{"formula": "Y2Ir2Ga", "sg": "Immm, no. 71", "xc": "r2SCAN meta-GGA", "lowest energy change on exchanging the positions of two dissimilar atoms [eV]": 1.35}